DFT results

Task: estimate the rev-vdW-DF2 result for BH2F* → BH2* + F* on Ru(0001) (remark: not checked against measurements; a bond is so stretched that an adsorbate may be little more than its pieces).
Answer: reaction energy (each species adsorbed separately) 0.94 eV

Task: estimate the rev-vdW-DF2 result for the reaction MoH2* + H* → MoH* + H2* on the Mo(111) surface (remark: this method puts whole depositions too far uphill).
Answer: reaction energy (each species adsorbed separately) 1.05 eV